MS-PBEl run on Cu2ZrP2 in P-3m1, No. 164, +4.5% uniaxial strain along [0001], other dimensions held finished: DOS within ~0.2 eV of EF = 0.154 states/eV per atom, E_strained − E_unstrained = 17.94 meV atom⁻¹, σ_uniaxial (tensile > 0) = 9.407 GPa